Computed values

Compound & Space group & Case & Method & Remark & Result \\
\hline
InAl$_4$P$_2$Sb$_3$ & No. 8 & - & DFT (PBEsol) & - & directional harmonic mean hole mass ⟨1/m$_h$*⟩⁻¹ 0.325 mₑ \\
Ho2Fe6BC3 & P-6m2 & - & mBEEF & doubtful: the cells may be in different spin or electronic states, so their differences needn't come from the stated change & D(E) averaged from about 0.4 eV below to about 0.4 eV above E$_F$ 0.905 states/eV per atom \\
TaPt2Pd & Pmmn & Hf substituting for Ta, 1 in 8 & r²SCAN+SOC & - & D(E) averaged from about 0.4 eV below to about 0.4 eV above E$_F$ 0.444 states/eV per atom \\
Ca$_2$CrNbO$_6$ & No. 14 & neutral Nb antisite on the Ca site, periodic cell with 40 atoms & DFT (PBEsol) & not the ground state & calculated largest eigenvalue gap in the neighborhood of the Fermi level 0.433 eV; calculated HOMO-LUMO energy gap ΔE$_{HL}$ 0.000 eV \\
NiAs-type ZrTe & - & - & BEEF-vdW & - & D(E) averaged from about 0.4 eV below to about 0.4 eV above E$_F$ 0.468 states/eV per atom \\
CuCdGaS$_3$ & No. 8 & (010) surface, film thickness 7.7 Å & HSE12s & - & VBM depth below vacuum 6.23 eV \\
AuTlSb & No. 33 & neutral Tl antisite on the Sb site (site 2 of 2), 24 atoms per supercell, pure elements as reference & DFT (r2SCAN) & - & defect formation enthalpy ΔH$_f$ 0.53 eV \\
V$_4$W$_5$ & No. 139 & - & hybrid DFT (HSE06) & - & E$_f$ -0.09 eV atom⁻¹ \\
Zr$_6$AgZn & No. 200 & - & PET-MAD-S 1.6 (machine-learned potential) & - & mean atomic volume 21.0 Å3/atom \\
FrAsH & No. 12 & (010) surface, film thickness 5.7 Å & hybrid DFT (HSE06) & - & calculated band gap 1.08 eV \\
Rb2CdF2Cl2 & I4/mmm & (100) surface, 4.6 Å film & hybrid DFT (HSE06) & - & surface energy σ 0.23 J/m^2 \\
Si$_2$Ge & No. 96 & - & DFT (r2SCAN) & - & isotropic shear modulus μ (Hill approximation) 65.55 GPa; E$_{VRH}$ 154.3 GPa; elastic tensor component C$_{11}$ 206.9 GPa; elastic tensor component C$_{12}$ 21.47 GPa; elastic tensor component C$_{13}$ 36.97 GPa; elastic tensor component C$_{33}$ 124.8 GPa \\
Li$_3$VOF$_5$ & No. 1 & neutral Li-site vacancy (site 2 of 3), periodic cell with 30 atoms & DFT (r2SCAN) & - & calculated largest eigenvalue gap in the neighborhood of the Fermi level 2.754 eV; calculated HOMO-LUMO energy gap ΔE$_{HL}$ 0.000 eV \\
CaAgAu3P2 & Amm2 & - & hybrid DFT (HSE06) & - & calculated band gap 0.00 eV \\
Zr$_2$PdAl$_3$ & No. 166 & substitutional vanadium on the Zr site, 1 of 8 replaced & MS-PBEl & doubtful: it includes the strain energy of another functional's geometry & substitutional energy 0.77 eV \\
ScV2 & I4/mmm & - & DFT (PBEsol) & - & mean atomic volume 16.2 Å3/atom \\